DFT results

| compound | symmetry | method | remark | formation energy from the elements [eV atom⁻¹] | observed |
|---|---|---|---|---|---|
| Pt5Co4Fe | Pmmm | MACE-MPA-0 (machine-learned potential) | - | -0.12 | - |
| Zr2PS2 | R-3m | r2SCAN meta-GGA | doubtful: it includes the strain energy of another functional's geometry | -1.69 | - |
| BiSn2Au6 | C2/c | HSE06 hybrid DFT | doubtful: it includes the strain energy of another functional's geometry | 0.00 | - |
| Zn2HgCdTe4 | Pm | GGA-PBEsol | - | -0.30 | - |
| strontium orthosilicate | P2_1/m | SCAN+rVV10 | doubtful: it includes the strain energy of another functional's geometry | -3.32 | Sr2SiO4 (phase not stated): formation enthalpy = -2304.5 kJ/mol (298 K) |
| FeLaCN | P4/nmm | WC | doubtful: it includes the strain energy of another functional's geometry | -0.67 | - |
| Ni3Ag6Sb2 | C2/m | PET-OMat-S (machine-learned potential) | - | 0.14 | - |
| NbTiHfTe6 | Cm | DFT-LDA | doubtful: it includes the strain energy of another functional's geometry | -0.61 | - |